Calculated properties

Within HISS, Be2CuAlTe4 [I-42m] (pressurized to 1.5 GPa) is found to have a lowest zone-centre optic mode frequency (negative when imaginary) of 80.60 cm-1.
NbW2S4Te2 [Cm] was studied in BEEF-vdW, where its theoretical band gap equals 0.0 eV.